Computed values

formula & space group & system & method & remark & result \\
\hline
rock salt indium phosphide & Fm$\bar{3}$m, no. 225 & arsenic dopant on a phosphorus site ($\mathrm{As_{P}}$), 1 in 27 & optB88-vdW & doubtful & density of states within about 0.4 eV of the Fermi energy 0.433 states/eV per atom \\
MgRh$_{2}$PtB & P4/mmm, no. 123 & phosphorus dopant on a boron site ($\mathrm{P_{B}}$), 1 in 8 & r2SCAN+SOC & - & density of states within about 0.4 eV of the Fermi energy 0.575 states/eV per atom \\
(110) Hf$_{5}$Fe$_{4}$Ga surface & P4/mmm, no. 123 & 8.8 Å film & DFT-HSE06 & doubtful: it includes the strain energy of another functional's geometry & surface formation energy 1.86 J m⁻² \\
anti-Th3P4-type Yb$_{4}$As$_{3}$ & - & neutral interstitial nitrogen ($\mathrm{N_{i}}$), 28-atom cell & DFT-PBEsol & - & density of states within about 0.4 eV of the Fermi energy 0.474 states/eV per atom \\
(111) Cs$_{2}$BiF$_{6}$ surface & Fm$\bar{3}$m, no. 225 & 10.7 Å film & DFT (LDA) & doubtful: it includes the strain energy of another functional's geometry & surface formation energy 0.10 J m⁻² \\
AgNiTe$_{2}$ & R$\bar{3}$m, no. 166 & - & SOGGA & - & density of states within about 0.4 eV of the Fermi energy 0.528 states/eV per atom \\
infinite-layer barium cuprate & - & neutral barium monovacancy ($\mathrm{V_{Ba}}$), 32-atom cell, from the pure elements & DFT (LDA) & doubtful: it includes the strain energy of another functional's geometry & formation enthalpy 8.20 eV \\
LaIrAl3 & I4mm & Gd substituting for La, 1 in 5 & DFT-PBEsol & - & a 4.255 Å; lattice constant c 10.83 Å; average distance from the dopant site to its 16 nearest neighbors 3.338 Å; ΔV$_{atom}$/V$_{atom}$ -1.015 % \\
In$_{6}$Ga$_{2}$As$_{7}$Sb & Cm, no. 8 & neutral antimony-on-indium antisite ($\mathrm{Sb_{In}}$) (site 3 of 6), 48-atom cell & DFT-r2SCAN & - & average outward displacement of the defect's nearest neighbors 0.121 Å; largest displacement of a host atom 0.188 Å \\
Mo$_{7}$CrN$_{8}$ & P3m1, no. 156 & bismuth dopant on a molybdenum site ($\mathrm{Bi_{Mo}}$) (site 3 of 3), 1 in 14 & DFT-r2SCAN & - & substitution energy 5.94 eV \\
V2MoCr & P4/mmm & (110) surface, 8.4 Å film & r2SCAN+rVV10 & - & workfunction 4.82 eV \\
YC$_{3}$O$_{6}$H$_{3}$ & R3m, no. 160 & neutral hydrogen monovacancy ($\mathrm{V_{H}}$), 26-atom cell & GW (G₀W₀@HSE06) & - & computed widest band gap in the vicinity of the Fermi level 5.269 eV; computed electronic gap between occupied and empty levels 5.269 eV \\
InHS & P$\bar{1}$, no. 2 & arsenic dopant on a sulfur site ($\mathrm{As_{S}}$), 1 in 8 & rVV10 & - & substitution energy 2.00 eV \\
Nb$_{5}$V$_{3}$C$_{3}$N$_{5}$ & P3m1, no. 156 & oxygen dopant on a carbon site ($\mathrm{O_{C}}$) (next to 6 V), 11.1% O & SG4 & - & density of states within about 0.4 eV of the Fermi energy 0.456 states/eV per atom \\
(001) LaRhBN surface & P4/nmm, no. 129 & 22.4 Å film & DFT-HSE06 & - & density of states within about 0.2 eV of the Fermi energy 0.185 states/eV per atom \\
(110) Pt$_{4}$NiAg surface & P4/mmm, no. 123 & 5.8 Å film & DFT-r2SCAN & doubtful & workfunction 5.27 eV \\